{"compound": "the aqueous oxidation of the Si-H bond of SiH2(NH2)-H (a cluster model of hydrogen-rich nitride or polysilazane) by H2O2", "system": "3 further explicit waters, etchant at 1 mol/L, multistep oxidation", "method": "ωB97M-V/SMD//B3LYP-D4", "remark": "this method missed its lab check; probably too high, as this functional overestimates saddles with a long O-O bond", "electronic energy of the second transition state relative to the separated reactants, H-O forms, Si-H breaks and O-O breaks [kJ/mol]": 24.6}
{"compound": "cleavage of the Si–Ge bond by aqueous HF2⁻ in the Si(SiH3)2(OH)-GeH3 cluster model of SiGe", "system": "3 added explicit waters, c(etchant) = 1 mol/L, along the associative path", "method": "ωB97M-V/SMD//B3LYP-D4", "remark": "this method missed its lab check; no saddle was found, so a constrained structure stands in for it", "electronic energy ΔE of the second TS (rupture of the Si–Ge bond) measured from the separated reactants [kJ/mol]": -21.3}
{"compound": "the aqueous cleavage of the Si-O bond of Si(CF3)(OH)2-OSiH3 (a cluster model of a low-k film or a silane's monolayer) by HF2⁻", "system": "3 further explicit waters, etchant at 1 mol/L, associative path", "method": "ωB97M-V/SMD//B3LYP-D4", "remark": "this method missed its lab check; the vibrations don't confirm a saddle", "electronic energy of TS2 (H transfer) relative to the separated reactants [kJ/mol]": -67.1}
{"compound": "cleavage of the Ge–Si bond by aqueous NH2O⁻ in the Ge(SiH3)2(OH)-SiH3 cluster model of SiGe", "system": "3 added explicit waters, c(etchant) = 1 mol/L, along the associative path", "method": "ωB97M-V/SMD//B3LYP-D4", "remark": "this method missed its lab check; no saddle was found, so a constrained structure stands in for it", "electronic energy ΔE of the second TS (rupture of the Ge–Si bond) measured from the separated reactants [kJ/mol]": 25.4}